Calculated properties

At the GGA-PBEsol level, NaAlSiSe₄ (space group I4̄) shows an elastic Debye temperature of 202.5 K. At the SevenNet-l3i5 (machine-learned potential) level, InAl4P3As2 (space group Imm2) shows an elastic Debye temperature of 376.6 K. According to GGA-PBEsol, BaLa₂Cu (space group P4mm) has an elastic Debye temperature of 164.6 K. According to GGA-PBEsol, K₂H₂Se (space group C2/c) has an elastic Debye temperature of 203.9 K. At the r²SCAN level, Mg₂Cd₂ZnTe₅ (space group R3m) shows an elastic Debye temperature of 182.3 K. At the GGA-PBEsol level, Li₂AgAsS₄ (space group I4̄2m) shows an elastic Debye temperature of 249.5 K. At the GGA-PBEsol level, NaHTe (space group P21/m) shows an elastic Debye temperature of 131.4 K. At the r²SCAN level, Ir₃Cu (space group R3̄m) shows an elastic Debye temperature of 404.3 K. At the GGA-PBEsol level, CaMnSi₂O₆ (space group R3̄) shows an elastic Debye temperature of 455.9 K. According to GGA-PBEsol, Ca₂GeSe₄ (space group Ama2) has an elastic Debye temperature of 217.8 K. According to GGA-PBEsol, MoPt₅ (space group Cmmm) has an elastic Debye temperature of 313.4 K. According to GGA-PBEsol, Mo₄RhPt₃ (space group Amm2) has an elastic Debye temperature of 450.5 K. According to PET-OMat-S (machine-learned potential), SnPb₃SSe₃ (space group Pmm2) has an elastic Debye temperature of 170.2 K. According to PET-OMAD-S (machine-learned potential), Ga₃PAsSb (space group Cm) has an elastic Debye temperature of 311.6 K. At the WC level, ordered CaSe₀.₈Te₀.₂ (space group I4/m) shows an elastic Debye temperature of 313.6 K. According to LDA, Cd4SSeTe2 (space group P-42m) has an elastic Debye temperature of 179.3 K. According to r²SCAN, Si₇C (space group I4̄2m) has an elastic Debye temperature of 740.4 K. At the GGA-PBEsol level, CuNi₃Al₄ (space group Cmmm) shows an elastic Debye temperature of 519.7 K. At the PET-OMAD-S (machine-learned potential) level, MgZnSe2 (space group P3m1) shows an elastic Debye temperature of 238.4 K. At the MACE-MPA-0 (machine-learned potential) level, Co₄CuAgAl₂ (space group Cmmm) shows an elastic Debye temperature of 353.9 K. At the GGA-PBEsol level, TlGeSbI₆ (space group P312) shows an elastic Debye temperature of 96.47 K. According to GGA-PBEsol, trigonal BaSi₂ (under an applied pressure of 1 GPa) has an elastic Debye temperature of 349.2 K. Experimentally, BaSi2 (Pnma) at ambient pressure has a Debye temperature of 260 K. At the PET-OMat-S (machine-learned potential) level, AlBAsSb (space group Pmm2) shows an elastic Debye temperature of 359.6 K. According to r²SCAN, NaLiSn₂I₆ (space group R3) has an elastic Debye temperature of 105.6 K. At the PET-MAD-S 1.6 (machine-learned potential) level, In2Ga3As2Sb3 (space group Imm2) shows an elastic Debye temperature of 241.8 K. At the GGA-PBEsol level, ZrNb₂ (space group Cmcm) shows an elastic Debye temperature of 188.4 K. According to GGA-PBEsol, Nb₂AuC (space group R3m) has an elastic Debye temperature of 344.5 K. At the HSE level, Ga₂Al₄N₅P (space group P3m1) shows an elastic Debye temperature of 701.7 K. According to PET-OMat-S (machine-learned potential), La₄CdNiO₄ (space group Cmmm) has an elastic Debye temperature of 224.8 K. According to GGA-PBEsol, Al₄PAs₂Sb (space group P4̄m2) has an elastic Debye temperature of 370.7 K. At the GGA-PBEsol level, SrCaPt₂Al (space group Imm2) shows an elastic Debye temperature of 250.7 K. According to HSE, ordered Sn₀.₂₅Ge₀.₃₇₅Si₀.₃₇₅ (space group Cmm2) has an elastic Debye temperature of 371.9 K.